DFT results

DFT-PBEsol run on monoclinic Al2Ge2O7 (C2/m), pressure: 9 GPa finished: G_VRH = 80.55 GPa, isotropic Young's modulus in the Voigt–Reuss–Hill (VRH) scheme = 213.6 GPa, VRH Poisson's ratio = 0.326, polycrystalline P-wave velocity = 8.250 km/s, isotropic aggregate V_S = 4.195 km/s
PET-OMat-S+D3(BJ) (machine-learned potential) run on In2Ga2Te3Se3 (Cm) (remark: without LO-TO splitting) finished: highest Γ-point phonon frequency = 244 1/cm
DFT-r2SCAN run on orthorhombic ordered Cd0.5Zn0.5Te (Pna21), -3.6% [001] uniaxial strain, lateral dimensions fixed finished: mean nearest-neighbor separation = 2.658 Å, distance from cadmium to the closest atom in its first coordination shell = 2.797 Å, longest Cd–X distance (X = first-shell neighbor) = 2.812 Å
PET-OMat-S (machine-learned potential) run on tetragonal GaMgCr4 (P4/nmm), in the Cr4AlGa lattice finished: C44 = 61.05 GPa, VRH Poisson's ratio = 0.311, polycrystalline P-wave velocity = 6.435 km/s, isotropic aggregate V_S = 3.370 km/s, Debye temperature derived from elastic moduli = 481.5 K